Computed values

PbCdSnTe3 in P3m1 was studied in DFT-PBEsol, where its density of states within about 0.2 eV of the Fermi energy equals 0.103 states/eV per atom.

Al$_{4}$Ga$_{4}$P$_{5}$As$_{3}$ in #25 was studied in SevenNet-0 (machine-learned potential), where its cell volume per atom equals 21.8 Å3/atom.

C$_{10}$H$_{10}$Br$_{4}$N$_{2}$Pt in #12 was studied in HSE06+D3(BJ), where its theoretical energy band gap equals 1.79 eV.

CdTi4SiC2 in P-6m2 (fixed Ti4InSiC2 cell) was studied in DFT-PBEsol, where its bulk modulus equals 147 GPa.

Within DFT-PBEsol, MnSnGe in I4mm (spins 90° spiral) is found to have a magnetic moment of 0.00 μB/atom.

LiLa2RuO6 in P21/c (+1.2% biaxial strain in the (001) plane) was studied in DFT-r2SCAN, where its strong optical absorption onset E$_{onset}$ at 10 μm⁻¹ equals 2.342 eV, its reflectance R at λ = 589 nm equals 24.57 %, its n at 589 nm equals 2.962, its optical extinction coefficient at a wavelength of 589 nm equals 0.103, its n at 193 nm equals 2.256 and its optical extinction coefficient at a wavelength of 193 nm equals 1.175.

Within vdW-DF3-opt1, GaV$_{2}$C in #194 is found to have a theoretical energy band gap of 0.00 eV.

LaNi4Sb2 in R-3m was studied in DFT-HSE06, where its formation energy equals -0.49 eV atom⁻¹.

AgNi$_{6}$Rh in #123 (constrained to the RhNi$_{6}$Cu lattice) was studied in DFT-r2SCAN, where its density of states within about 0.2 eV of the Fermi energy equals 0.944 states/eV per atom, its spin polarization ratio near the Fermi energy equals -68.34 % and its max. atomic spin moment m$_{s}$ equals 0.896 Bohr magnetons.

Within AM05, AlCuZr in #74 is found to have a cell volume per atom of 15.9 Å3/atom.

Within PET-OMat-S (machine-learned potential), AlGa$_{2}$N$_{2}$P in #156 (at 20 GPa) is found to have a cell volume per atom of 12.4 Å3/atom.

Within rVV10, Fe$_{4}$MnV$_{5}$ in #123 is found to have a density of states within about 0.2 eV of the Fermi energy of 1.175 states/eV per atom, a G$_{Hill}$ of 75.84 GPa, an E$_{VRH}$ of 203.6 GPa, a C11 of 313.3 GPa, a C12 of 164.0 GPa and a C13 of 172.1 GPa.